Computed values

Bi₂LaNbRh₂ in Pmn2₁, orthorhombic / r2SCAN shifted to the HSE06 gap / refractive index n (λ → ∞) 4.35 / ε∞ 18.9 / RI at 589 nm 5.99 / optical anisotropy Δn in the long-wavelength limit 0.118 / birefringence at 589 nm 0.460 / optical absorption edge at 1 μm⁻¹ (direct transitions only) 1.28 eV
As₄Mg in P2₁/c, monoclinic / r2SCAN shifted to the HSE06 gap / refractive index n (λ → ∞) 3.35 / ε∞ 11.2 / RI at 589 nm 3.91 / optical anisotropy Δn in the long-wavelength limit 0.278 / birefringence at 589 nm 0.513 / optical absorption edge at 1 μm⁻¹ (direct transitions only) 1.25 eV
C₂H₁₁N₉O₈ in Cc, monoclinic / r2SCAN+rVV10 shifted to the HSE06 gap / refractive index n (λ → ∞) 1.66 / ε∞ 2.77 / RI at 589 nm 1.69 / optical anisotropy Δn in the long-wavelength limit 0.247 / birefringence at 589 nm 0.265 / Abbe coefficient 36
Tl2SeO3 in C2/m / r2SCAN+rVV10 shifted to the HSE06 gap / refractive index n (λ → ∞) 2.18 / ε∞ 4.74 / RI at 589 nm 2.28 / optical anisotropy Δn in the long-wavelength limit 0.110 / birefringence at 589 nm 0.121 / Abbe coefficient 15